Calculated properties

When CaMnPtGe2 (P4/nmm) is calculated with r2SCAN, the volume is 19.1 Å³ per atom.
When Sc2BeZn (Fm-3m) is calculated with r2SCAN, the volume is 17.3 Å³ per atom.